Q: What does DFT-PBE give for Cr3Ir (Pm-3n) (no spin)?
A: The E_f is -0.06 eV/atom.

Task: estimate the DFT-r2SCAN result for Zr3O (Pmma).
Answer: magnetic moment per atom 0.00 μB/atom

Q: What does DFT-HSE06 give for CuLiCs2Cl4 (C2)?
A: The computed bandgap energy is 4.32 eV.

Q: What does DFT-HSE06 give for GdOF (Pnma)?
A: The computed bandgap energy is 6.90 eV.

Task: estimate the r²SCAN+rVV10 result for GdSiCl (P-3m1).
Answer: E_f -1.58 eV/atom

Q: What does r²SCAN+U+rVV10 give for Rb2CoI4 (P21/m)?
A: The computed bandgap energy is 2.57 eV.

Task: estimate the DFT-HSE06 result for PtBaO3 (P6_3/mmc).
Answer: computed bandgap energy 3.48 eV

Task: estimate the DFT-r2SCAN result for TiEu2N3H (Immm).
Answer: E_f -1.15 eV/atom